Calculated properties

With r²SCAN+D3(BJ)-ATM, we obtain for CaSi2 (I41/amd) a density of states within about 0.4 eV of the Fermi energy of 0.260 states/eV per atom.
Calculations on trigonal SrRuIrO6 (P312, trigonal) with BEEF-vdW yield a density of states within about 0.4 eV of the Fermi energy of 0.496 states/eV per atom, a spin polarisation near the Fermi level of 24.12 % and a highest spin magnetic moment among all atomic sites of 1.150 μB.
Calculations on MnB (Cmcm) with PBEsol yield a density of states within about 0.4 eV of the Fermi energy of 0.674 states/eV per atom, a spin polarisation near the Fermi level of 25.98 % and a highest spin magnetic moment among all atomic sites of 1.648 μB.
Calculations on Bi_Pt in MnP-type PtSi (1-in-16 replacement) with PBEsol yield a density of states within about 0.4 eV of the Fermi energy of 0.317 states/eV per atom.
With r2SCAN, we obtain for Mn_Ni (next to 12 Ni) in rhombohedral Pd3Ni5 (R-3m, rhombohedral) (dopant: Mn, 5%) a density of states within about 0.4 eV of the Fermi energy of 0.884 states/eV per atom, a spin polarisation near the Fermi level of -66.51 %, a total magnetization of the cell of 22.04 μB and a highest spin magnetic moment among all atomic sites of 3.692 μB.
Calculations on Pb_In (site 3 of 5) in monoclinic In5N3P2 (Cm, monoclinic) (1-in-15 replacement) with PBEsol yield a density of states within about 0.4 eV of the Fermi energy of 0.122 states/eV per atom.
With r2SCAN, we obtain for Li substituting for Cu (site 2 of 4) in PdCu4 (P42/m) (1 in 32) a density of states within about 0.4 eV of the Fermi energy of 0.295 states/eV per atom.
Calculations on neutral V_O (2-fold site) in tetragonal ordered Ba0.5Ca0.5TaO3 (P4/mmm, tetragonal) (simulation box of 30 atoms) with PBEsol yield a density of states within about 0.4 eV of the Fermi energy of 0.261 states/eV per atom.
Calculations on monoclinic Hf5ZrN6 (Cm, monoclinic) with PBEsol yield a density of states within about 0.4 eV of the Fermi energy of 0.240 states/eV per atom.
With optPBE-vdW, we obtain for Mg substituting for In in HfPd2In (P4/mmm) (under +1.6% of biaxial strain in the (001) plane (on the ordered crystal's own axes), 1 in 8) a density of states within about 0.4 eV of the Fermi energy of 0.557 states/eV per atom.
With HSE06, we obtain for Ru_Rh in cubic Nb6FeRh (Pm-3, cubic) (1-in-4 replacement) (remark: doubtful: the average over energy may be far from the value at the Fermi level itself, and can even change the other way) a density of states within about 0.4 eV of the Fermi energy of 0.500 states/eV per atom.
Calculations on Bi_Si (6-fold site) in hexagonal Pt2Si3 (P6_3/mmc, hexagonal) (dopant: Bi, 2.38%) with HSE06 yield a density of states within about 0.4 eV of the Fermi energy of 0.223 states/eV per atom.
With HSE06, we obtain for neutral H_i in monoclinic Hf6ZrN7 (C2/m, monoclinic) (simulation box of 42 atoms) a density of states within about 0.4 eV of the Fermi energy of 0.255 states/eV per atom.
Calculations on neutral V_Au (site 2 of 3) in tetragonal Hf3Au5 (P4/mmm, tetragonal) (simulation box of 32 atoms) with r2SCAN yield a density of states within about 0.4 eV of the Fermi energy of 0.501 states/eV per atom.
With PBEsol, we obtain for monoclinic Mg2Au3Ag2Hg2 (Cm, monoclinic) a density of states within about 0.4 eV of the Fermi energy of 0.261 states/eV per atom.
Calculations on SrAuIn2Ge (I4mm) with N12 yield a density of states within about 0.4 eV of the Fermi energy of 0.324 states/eV per atom.